DFT results

PET-OMAD-S (machine-learned potential) predicts that a neutral Se vacancy (site 3 of 5) in W2Nb2Se5Te3 in P3m1, No. 156 (36 atoms per supercell, pure elements as reference) (remark: doubtful: it includes the strain energy of another functional's geometry) has an E_f of 3.76 eV.
PET-OMAD-S (machine-learned potential) gives a (010)-oriented surface of GaInS3 in Cm, No. 8 (5.7 Å thin film) a surface energy per unit area of 0.25 J/m².
DFT-LDA gives a (110)-oriented surface of rocksalt cadmium(II) telluride (8.6 Å thin film) an electronic density of states near the Fermi level (within about 0.2 eV) of 0.227 states/eV per atom.
GGA-PBEsol predicts that SnZrSrBaO6 in I4/mmm, No. 139 has a theoretical density of 6.286 g/cm3, a mean NN distance of 2.221 angstrom, an a of 5.849 angstrom, a c-axis length of 16.40 angstrom, an average bond length from Ba to its 12 closest atoms of 2.923 angstrom and an average bond length from Sr to its 12 closest atoms of 2.909 angstrom.